{"compound": "LaIrGa₂", "space_group": "Cmcm, No. 63", "method": "PBEsol", "remark": "without LO-TO splitting", "top zone-centre optical mode [cm-1]": 229}
{"compound": "C₂₀H₁₄N₂S₆", "space_group": "P2₁/c, No. 14", "system": "P = 3 GPa", "method": "HSE06+D3(BJ)", "remark": "without LO-TO splitting", "top zone-centre optical mode [cm-1]": 3243}
{"compound": "SrMg2Zn2", "space_group": "I4/mmm", "method": "PET-OMat-S (machine-learned potential)", "remark": "without LO-TO splitting", "top zone-centre optical mode [cm-1]": 237}
{"compound": "CoNi₃Ge₂Si₂", "space_group": "Amm2, No. 38", "method": "SevenNet-0 (machine-learned potential)", "remark": "without LO-TO splitting", "top zone-centre optical mode [cm-1]": 384}
{"compound": "NbPt8", "space_group": "I4/mmm", "method": "MACE-MPA-0 (machine-learned potential)", "remark": "without LO-TO splitting", "top zone-centre optical mode [cm-1]": 184}
{"compound": "CaNb2In4", "space_group": "I4/mmm", "method": "rev-vdW-DF2", "remark": "without LO-TO splitting", "top zone-centre optical mode [cm-1]": 206}
{"compound": "Li2CdTl", "space_group": "F-43m", "method": "r²SCAN", "remark": "without LO-TO splitting", "top zone-centre optical mode [cm-1]": 296}
{"compound": "VMoCo₈", "space_group": "P4/m, No. 83", "method": "SevenNet-0 (machine-learned potential)", "remark": "without LO-TO splitting", "top zone-centre optical mode [cm-1]": 262}